Simulation summary

Formula, System, Functional, Remark, Result
wurtzite BeO alloyed with Zn at 50% of the cation sites, "stress-free, one Be₂₄Zn₂₄O₄₈ SQS, most favourable unconstrained ferroelectric reversal path identified in a cell of 48 f.u.", HSE06 on r2SCAN+rVV10 geometries, not checked against measurements, ferroelectric switching barrier 47.7 meV per formula unit
polar orthorhombic (Pca21) Hf₀.₇₅Zr₀.₂₅O₂ with Y on 12.5% of the cation sites and compensating vacancies on 3.12% of the O sites, "stress-free, one Hf₂₁Zr₇Y₄O₆₂ SQS, most favourable unconstrained ferroelectric reversal path identified in a cell of 32 f.u.", DFT (PBEsol), not checked against measurements; its saddle is one of uniform reversal, ferroelectric switching barrier 30.6 meV per formula unit
polar orthorhombic (Pca21) ZrO₂ with Lu on 6.25% of the cation sites and compensating vacancies on 1.56% of the O sites, "(111)-oriented film at 0% epitaxial strain, biaxial, one Zr₃₀Lu₂O₆₃ special quasirandom structure, uniform switching in which polar layers become spacers and vice versa", r2SCAN+rVV10, not checked against measurements, "ferroelectric switching barrier 34.2 meV per formula unit; energy offset of the reversed-polarization state from the starting state, without dopant migration 13.5 meV per formula unit; Ps = ΔP/2 along the c axis 48.6 μC cm⁻²; out-of-plane Ps 28.3 μC cm⁻²"
polar orthorhombic (Pca21) HfO₂ with In on 6.25% of the cation sites and compensating vacancies on 1.56% of the O sites, "(111) film, 0% biaxial strain, Hf₃₀In₂O₆₃ SQS cell, homogeneous polarization switching via Pbcm with O crossing the cation planes", DFT (PBEsol), not checked against measurements, "ferroelectric switching barrier 181.1 meV per formula unit; energy offset of the reversed-polarization state from the starting state, without dopant migration 11.6 meV per formula unit; Ps = ΔP/2 along the c axis 67.9 μC cm⁻²"
polar orthorhombic (Pca21) HfO₂ with Gd on 6.25% of the cation sites and compensating vacancies on 1.56% of the O sites, "(001) film, -2% biaxial strain, Hf₃₀Gd₂O₆₃ SQS cell, homogeneous polarization switching via the tetragonal phase", DFT (PBEsol), not checked against measurements, "ferroelectric switching barrier 58.1 meV per formula unit; energy offset of the reversed-polarization state from the starting state, without dopant migration 24.1 meV per formula unit; Ps = ΔP/2 along the c axis 54.6 μC cm⁻²"
"tin-doped HfO₂ in the polar Pca2_1 phase, Sn on 6.25% of cation sites", "(111) film, εxx = εyy = -2%, single SQS cell (Hf₃₀Sn₂O₆₄), lowest unconstrained switching pathway found, 32 f.u. switched", DFT-LDA, not checked against measurements, ferroelectric switching barrier 28.3 meV per formula unit
"Hf₀.₅Zr₀.₅O₂ in the polar orthorhombic phase (space group Pca2_1, No. 29) with uncompensated V_O on 1.56% of O sites", "(111) film, 0% biaxial strain, Hf₁₆Zr₁₆O₆₃ SQS cell, homogeneous polarization switching via the tetragonal phase", DFT-LDA, not checked against measurements, "ferroelectric switching barrier 56.8 meV per formula unit; energy offset of the reversed-polarization state from the starting state, without dopant migration -0.3 meV per formula unit; Ps = ΔP/2 along the c axis 57.7 μC cm⁻²"
Zn/Hf co-substituted wurtzite Al₀.₇₅Sc₀.₂₅N with cation-site fractions of 8.33% Zn and 8.33% Hf, "stress-free, one Al₂₈Sc₁₂Hf₄Zn₄N₄₈ SQS, most favourable unconstrained ferroelectric reversal path identified in a cell of 48 f.u.", r2SCAN meta-GGA, not checked against measurements, ferroelectric switching barrier 60.4 meV per formula unit
polar orthorhombic (Pca21) ZrO₂ with Ba on 3.12% of the cation sites and Ta on 6.25% of the cation sites, "σ = 0, Zr₂₉Ta₂BaO₆₄ SQS (one configuration), homogeneous P reversal through Pbcm, O anions traversing the metal planes", r2SCAN+rVV10, not checked against measurements, "ferroelectric switching barrier 117.6 meV per formula unit; energy offset of the reversed-polarization state from the starting state, without dopant migration 0.3 meV per formula unit; Ps = ΔP/2 along the c axis 66.0 μC cm⁻²"
"HfO₂:Se in the polar Pca21 orthorhombic phase, 1.56% anion-site substitution", "stress: 0, cell: Hf₃₂O₆₃Se, polarization reversal path: lowest found without constraints, formula units switched: 32", DFT-LDA, not checked against measurements, ferroelectric switching barrier 43.8 meV per formula unit
polar orthorhombic (Pca21) ZrO₂ with Be on 3.12% of the cation sites and compensating vacancies on 1.56% of the O sites, "(001) film, εxx = εyy = 0%, single SQS cell (Zr₃₁BeO₆₃), lowest unconstrained switching pathway found, 32 f.u. switched", DFT (PBEsol), not checked against measurements, ferroelectric switching barrier 17.1 meV per formula unit
wurtzite Al₀.₇₅Sc₀.₂₅N with Si on 8.33% of the cation sites and C on 8.33% of the anion sites, "stress-free, one Al₃₂Sc₁₂Si₄C₄N₄₄ SQS, most favourable unconstrained ferroelectric reversal path identified in a cell of 48 f.u.", HSE06 on r2SCAN+rVV10 geometries, not checked against measurements, ferroelectric switching barrier 82.7 meV per formula unit
wurtzite ZnO with Cd on 25% of the cation sites, "(0001) film at +2% biaxial strain, one quasi-random Zn36Cd12O48 cell, lowest unconstrained path found for polarization reversal in 48 formula units", DFT (PBEsol), not checked against measurements, ferroelectric switching barrier 45.0 meV per formula unit
polar orthorhombic (Pca21) Hf₀.₂₅Zr₀.₇₅O₂ with La on 6.25% of the cation sites and compensating vacancies on 1.56% of the O sites, "zero stress, single Zr₂₃Hf₇La₂O₆₃ SQS cell, homogeneous polarization switching with polar and spacer layers interchanged", r2SCAN+rVV10, not checked against measurements, "ferroelectric switching barrier 41.3 meV per formula unit; energy offset of the reversed-polarization state from the starting state, without dopant migration 27.0 meV per formula unit; Ps = ΔP/2 along the c axis 45.6 μC cm⁻²"
polar orthorhombic (Pca21) Hf₀.₇₅Zr₀.₂₅O₂ with Ca on 3.12% of the cation sites and compensating vacancies on 1.56% of the O sites, "zero stress, single Hf₂₃Zr₈CaO₆₃ SQS cell, homogeneous polarization switching with polar and spacer layers interchanged", r2SCAN meta-GGA, not checked against measurements; another path to the same state is lower, ferroelectric switching barrier 74.3 meV per formula unit
polar orthorhombic (Pca21) ZrO₂ with Ga on 6.25% of the cation sites and compensating vacancies on 1.56% of the O sites, "(001) film, εxx = εyy = +3%, single SQS cell (Zr₃₀Ga₂O₆₃), lowest unconstrained switching pathway found, 32 f.u. switched", HSE06 on r2SCAN+rVV10 geometries, not checked against measurements; the polar phase is strongly distorted, ferroelectric switching barrier 56.8 meV per formula unit
wurtzite AlN with In on 12.5% of the cation sites and La on 12.5% of the cation sites, "stress-free, one quasi-random Al36In6La6N48 cell, lowest unconstrained path found for polarization reversal in 48 formula units", HSE06 on r2SCAN+rVV10 geometries, not checked against measurements, ferroelectric switching barrier 39.3 meV per formula unit
wurtzite ZnO with Cd on 8.33% of the cation sites, "(0001) film at +1% biaxial strain, one quasi-random Zn44Cd4O48 cell, lowest unconstrained path found for polarization reversal in 48 formula units", r2SCAN meta-GGA, not checked against measurements, ferroelectric switching barrier 55.1 meV per formula unit
polar orthorhombic (Pca21) ZrO₂ with Ba on 3.12% of the cation sites and Mo on 3.12% of the cation sites, "σ = 0, Zr₃₀BaMoO₆₄ SQS (one configuration), homogeneous P reversal through Pbcm, O anions traversing the metal planes", DFT-LDA, not checked against measurements, "ferroelectric switching barrier 115.5 meV per formula unit; energy offset of the reversed-polarization state from the starting state, without dopant migration 0.0 meV per formula unit; Ps = ΔP/2 along the c axis 65.9 μC cm⁻²"
Zn/Ti co-substituted wurtzite AlN with cation-site fractions of 16.7% Zn and 16.7% Ti, "(0001) thin film, in-plane biaxial strain -3%, one Al₃₂Zn₈Ti₈N₄₈ quasirandom supercell, homogeneous ferroelectric switching along the path through the planar h-BN-like configuration", r2SCAN meta-GGA, not checked against measurements, "ferroelectric switching barrier 564.0 meV per formula unit; energy offset of the reversed-polarization state from the starting state, without dopant migration -1.9 meV per formula unit; Ps = ΔP/2 along the c axis 143.3 μC cm⁻²"
Zn/Si co-substituted wurtzite GaN with cation-site fractions of 16.7% Zn and 16.7% Si, "(0001) film, εxx = εyy = 0%, single SQS cell (Ga₃₂Zn₈Si₈N₄₈), lowest unconstrained switching pathway found, 48 f.u. switched", r2SCAN+rVV10, not checked against measurements, ferroelectric switching barrier 114.7 meV per formula unit
polar orthorhombic (Pca21) HfO₂ with Mg on 6.25% of the cation sites and Mo on 6.25% of the cation sites, "σ = 0, Hf₂₈Mg₂Mo₂O₆₄ SQS (one configuration), homogeneous P reversal through Pbcm, O anions traversing the metal planes", DFT (PBEsol), not checked against measurements, "ferroelectric switching barrier 145.3 meV per formula unit; energy offset of the reversed-polarization state from the starting state, without dopant migration 3.3 meV per formula unit; Ps = ΔP/2 along the c axis 68.9 μC cm⁻²"
wurtzite BeO alloyed with Zn at 25% of the cation sites, "stress-free, one Be₃₆Zn₁₂O₄₈ SQS, most favourable unconstrained ferroelectric reversal path identified in a cell of 48 f.u.", DFT (PBEsol), not checked against measurements, ferroelectric switching barrier 53.9 meV per formula unit
polar orthorhombic (Pca21) Hf₀.₅Zr₀.₅O₂ with Er on 6.25% of the cation sites and compensating vacancies on 1.56% of the O sites, "(111) film, εxx = εyy = 0%, single SQS cell (Hf₁₅Zr₁₅Er₂O₆₃), lowest unconstrained switching pathway found, 32 f.u. switched", DFT-LDA, not checked against measurements, ferroelectric switching barrier 36.2 meV per formula unit
polar orthorhombic (Pca21) Hf₀.₂₅Zr₀.₇₅O₂ with Gd on 6.25% of the cation sites and compensating vacancies on 1.56% of the O sites, "unstressed, one Zr₂₃Hf₇Gd₂O₆₃ SQS, uniform polarization inversion, polar → tetragonal → reversed polar", r2SCAN+rVV10, not checked against measurements, "ferroelectric switching barrier 39.5 meV per formula unit; energy offset of the reversed-polarization state from the starting state, without dopant migration 20.2 meV per formula unit; Ps = ΔP/2 along the c axis 48.3 μC cm⁻²"
Be/Ge co-substituted wurtzite AlN with cation-site fractions of 12.5% Be and 12.5% Ge, "stress-free, one Al₃₆Be₆Ge₆N₄₈ SQS, most favourable unconstrained ferroelectric reversal path identified in a cell of 48 f.u.", DFT (PBEsol), not checked against measurements, ferroelectric switching barrier 80.1 meV per formula unit
Ga/La co-substituted wurtzite AlN with cation-site fractions of 4.17% Ga and 4.17% La, "σ = 0, Al₄₄Ga₂La₂N₄₈ SQS (one configuration), homogeneous P reversal, wurtzite → h-BN-like → inverted wurtzite", r2SCAN+rVV10, not checked against measurements, "ferroelectric switching barrier 276.6 meV per formula unit; energy offset of the reversed-polarization state from the starting state, without dopant migration 1.0 meV per formula unit; Ps = ΔP/2 along the c axis 131.4 μC cm⁻²"
wurtzite GaN with Mg on 8.33% of the cation sites and Si on 8.33% of the cation sites, "(0001) film at -2% biaxial strain, one quasi-random Ga40Mg4Si4N48 cell, uniform polarization reversal through the layered hexagonal structure", HSE06 on r2SCAN+rVV10 geometries, not checked against measurements, ferroelectric switching barrier 651.0 meV per formula unit
Ga/Gd co-substituted wurtzite AlN with cation-site fractions of 8.33% Ga and 8.33% Gd, "σ = 0, Al₄₀Ga₄Gd₄N₄₈ SQS (one configuration), homogeneous P reversal, wurtzite → h-BN-like → inverted wurtzite", r2SCAN+rVV10, not checked against measurements, "ferroelectric switching barrier 264.4 meV per formula unit; energy offset of the reversed-polarization state from the starting state, without dopant migration 3.2 meV per formula unit"
polar orthorhombic (Pca21) HfO₂ with Ag on 6.25% of the cation sites and compensating vacancies on 4.69% of the O sites, "stress-free, one Hf₃₀Ag₂O₆₁ SQS, most favourable unconstrained ferroelectric reversal path identified in a cell of 32 f.u.", HSE06 on r2SCAN+rVV10 geometries, not checked against measurements, ferroelectric switching barrier 13.2 meV per formula unit
Zn/Ti co-substituted wurtzite GaN with cation-site fractions of 8.33% Zn and 8.33% Ti, "(0001) thin film, in-plane biaxial strain +2%, one Ga₄₀Zn₄Ti₄N₄₈ quasirandom supercell, homogeneous ferroelectric switching along the path through the planar h-BN-like configuration", r2SCAN+rVV10, not checked against measurements, "ferroelectric switching barrier 371.2 meV per formula unit; energy offset of the reversed-polarization state from the starting state, without dopant migration 1.1 meV per formula unit; Ps = ΔP/2 along the c axis 124.1 μC cm⁻²"
Sr/Ge co-substituted wurtzite AlN with cation-site fractions of 12.5% Sr and 12.5% Ge, "stress-free, one Al₃₆Sr₆Ge₆N₄₈ SQS, most favourable unconstrained ferroelectric reversal path identified in a cell of 48 f.u.", r2SCAN+rVV10, not checked against measurements, ferroelectric switching barrier 65.9 meV per formula unit